Calculated properties

Rh14SiGe (Fmm2); MACE-MPA-0 (machine-learned potential); aggregate shear-wave velocity VS: 2.684 km/s; Debye temperature ΘD from the average sound velocity: 373.4 K
scheelite-type lutetium orthovanadate, Ca dopant on a Lu site, 1 in 4; r²SCAN; ΔE_sub: 4.0 eV